Computed values

Crystal	Symmetry	Method	Theoretical energy band gap [eV]
HfSnGe2O7	C2	HSE06 hybrid DFT	4.07